Computed values

According to RS-DDH, C13H12N2O2 (P-1) (+0.8% biaxial strain in the (001) plane) has a calculated Eg^dir of 5.456 eV.